{"formula": "Gd2CS", "sg": "P63/mmc", "xc": "PBE", "heat of formation [eV/atom]": -1.20}
{"formula": "BaSrCe2O6", "sg": "#31", "xc": "r²SCAN", "volume per atom [A^3/atom]": 16.6}
{"formula": "CuCd2O2Cl2", "sg": "#139", "xc": "r2SCAN+rVV10", "heat of formation [eV/atom]": -1.06}
{"formula": "NaLiLa2S4", "sg": "#166", "xc": "r2SCAN+rVV10", "density [g/cm³]": 3.77, "signed distance to the hull of all other phases (positive above) [meV per atom]": 42, "crystal binding energy relative to isolated atoms [eV/atom]": 5.05}
{"formula": "SrMgMnBi2", "sg": "#164", "xc": "r²SCAN", "max. atomic moment [μB]": 4.37, "saturation magnetization [T]": 0.00, "E(lowest non-FM order) − E(FM) [meV per magnetic atom]": -175}
{"formula": "Zr6CuBi2", "sg": "P-62m", "xc": "r²SCAN", "magnetization M [μ_B/atom]": 0.00}
{"formula": "NaLi2As", "sg": "Pnma", "xc": "r2SCAN+rVV10", "density [g/cm³]": 2.46, "signed distance to the hull of all other phases (positive above) [meV per atom]": 12, "crystal binding energy relative to isolated atoms [eV/atom]": 2.57}
{"formula": "Fr2CdNiF6", "sg": "#225", "xc": "r2SCAN+U", "theoretical minimum vertical gap between the valence and conduction bands [eV]": 4.26}
{"formula": "RbBaPS4", "sg": "#62", "xc": "r²SCAN", "optical dielectric constant calculated with r2SCAN": 3.92}
{"formula": "TlInO2F2", "sg": "#22", "xc": "HSE06", "theoretical Eg [eV]": 1.77}
{"formula": "La2NiMnO6", "sg": "P21/c", "case": "transition: Curie", "xc": "r2SCAN+U linear response", "linear-response magnon bandwidth W [meV]": 197}
{"formula": "U2SiB", "sg": "Pmn21", "xc": "r²SCAN", "density [g/cm³]": 12.89, "crystal binding energy relative to isolated atoms [eV/atom]": 5.72, "N(EF) [per eV per atom]": 1.21}